DFT results

## NbWAl₁₀ (P312), 1 + 1 superlattice
DFT-PBEsol results
formation energy: -0.19 eV atom⁻¹

## Zr₂CoP (P2₁/m)
DFT-PBEsol results
density of states within about 0.4 eV of the Fermi energy: 0.841 states/eV per atom

## AlInGa₂Sb₄ (P4̄m2), 2 + 2 superlattice
DFT-PBE results
volume per atom: 31.7 Å3/atom

## NaLiAs₂Se₄ (Cm), 2 + 2 superlattice
MS2 results
theoretical bandgap energy: 0.57 eV

## HfScV₂Al₄Sb₄ (C222), 2 + 2 superlattice
DFT-PBEsol results
formation energy: -0.19 eV atom⁻¹

## Al2SeS, sheet, two layers, parallel, Se over Al
r²SCAN+D4 results
E_vac − E_CBM: 4.00 eV

## CoTa₂ (Fm3̄m)
SevenNet-0 (machine-learned potential) results
formation energy: 0.10 eV atom⁻¹

## Al4PAs2Sb (Amm2)
DFT-PBE results
CBM effective mass: 0.14 m_e

## BaSrMoWO₆ (P4mm), 1 + 1 superlattice
DFT-r2SCAN results
density of states within about 0.4 eV of the Fermi energy: 0.349 states/eV per atom

## Sc₄AlInN₆ (Pmmm), 1 + 1 superlattice
DFT-PBE results
mean bond length at the Al site for 6-fold coordination: 2.190 Å

## SiGeO₄ (F4̄3m), 1 + 1 superlattice
rigid-ion Morse (force field) results
volume per atom: 18.9 Å3/atom

## FePtB₂ (Pmc2₁)
PET-OMat-S (machine-learned potential) results
Debye temperature derived from elastic moduli: 358.7 K

## Cd₃STe₂ (Imm2)
DFT-PBEsol results
volume per atom: 30.8 Å3/atom

## Nb₂Mo₂W₂IrPt (P1), 2 + 2 superlattice
DFT-r2SCAN results
crystal density: 14.65 g cm⁻³
mean nearest-neighbour (NN) spacing: 2.571 Å
lattice parameter a: 5.031 Å
lattice parameter b: 5.038 Å
lattice constant c: 5.064 Å
mean bond length at the Mo site for 14-fold coordination: 2.931 Å

## Ce2TeI2, sheet
PBEsol+D3 results
total magnetic moment per atom: 0.43 μ_B/atom

## Co3Ag (P63/mmc)
DFT-r2SCAN results
remark: doubtful: it includes the strain energy of another functional's geometry
formation energy: 0.28 eV atom⁻¹